formula & theory & length of the first reactant's ruthenium–chlorine bond undergoing reaction [Å] & Mayer bond index for the Ru-Cl bond that reacts in the first reactant & q_Hirshfeld(Ru) in the first reactant [e] & H–H distance of the second reactant's reacting bond [Å] & Mayer bond order (MBO) of the second reactant's reacting H–H bond \\
\hline
gas-phase proton-transfer reaction RuHCl(CO)3 + H2 → RuH2(CO)3 + HCl & ωB97X-D3(BJ) & 2.33 & 0.82 & 0.27 & 0.76 & 1.00 \\